{"compound": "amorphous SiO2 with 4.1 OH per nm²", "system": "MoO2Br2 adsorbed, 1.45 nm² cell", "method": "r²SCAN+rVV10", "remark": "not checked against measurements; one patch of a glass that a learned potential made; the slab has a lower form", "molecular adsorption energy (negative if bound) [eV]": -0.89}